## trigonal Al2La3O9Sc (P-3c1)
HSE06 results
calculated energy band gap: 5.82 eV

## monoclinic neodymium niobate (P2/c)
r²SCANh results
remark: 4f levels left out
calculated smallest direct gap: 5.12 eV
calculated E_gap with SO coupling: 4.75 eV

## tetragonal Cs2GaP (I-4)
r2SCAN results
site magnetic moment (max.): 0.06 μ_B
μ0M: 0.03 T
magnitude of the spin polarization at the Fermi level: 62 %

## HfMoC2 (P4/mmm)
r2SCAN results
crystallographic density Dx: 10.96 g/cc
formation energy with respect to competing phases: 193 meV per atom
cohesive energy (E_coh): 7.24 eV/atom
Fermi-level density of states: 0.39 per eV per atom

## glaserite-type HoK3O8V2
r2SCAN results
remark: 4f moments left out
magnetic moment: 0.00 Bohr magnetons per atom

## cubic Mo4Se8Si (F-43m)
r²SCAN+rVV10 results
E_f: -0.65 eV/atom

## (001) tetragonal AsGeMgMn2Na surface (P4mm)
r2SCAN results
E_surf: 0.44 J/m²

## trigonal HgIn2S2 (P-3m1)
HSE06 results
volume per atom: 30.8 A^3/atom

## tetragonal AgAuCa2O12Ti4 (P4_2/nmc)
r2SCAN results
E_f: -2.72 eV/atom

## indium arsenide
HSE06 results
calculated smallest direct gap: 0.43 eV
experiment: band gap 0.36 eV (zinc blende)

## tetragonal ordered CaSnTe1.5Se0.5 (P4mm)
r²SCAN+rVV10 results
E_f: -1.15 eV/atom

## monoclinic barium orthotellurate (P2_1/c)
r2SCAN results
crystallographic density Dx: 6.17 g/cc
cohesive energy (E_coh): 5.02 eV/atom